Task: estimate the HSE06 result for a neutral Si-site vacancy (site 8 of 8) in SnGe5Si8 [R3m] (42-atom cell, from the pure elements) (remark: doubtful: it includes the strain energy of another functional's geometry).
Answer: formation energy 3.97 eV